Computed values

SC16 aluminium arsenide by LDA => shear modulus (Hill average) 45.43 GPa, Young's modulus (Hill average) 113.0 GPa, elastic constant C11 131.1 GPa, elastic constant C12 44.81 GPa, elastic constant C44 47.03 GPa; vs lab value: AlAs (F-43m): shear modulus = 42.4 GPa, Young's modulus = 116 GPa